Calculated properties

crystal  space group  theory  result
AlB2N2Sb  Imm2  DFT-PBEsol  volume per atom 15 Å³/atom
Cs3 H1 O4 S1  P4̄3m  DFT-PBEsol  c44 10.77 GPa; Poisson's ratio (Hill) 0.275; longitudinal wave velocity of the polycrystalline aggregate 3.050 km/s; polycrystalline shear wave velocity 1.700 km/s; Debye temperature (elastic) 197.8 K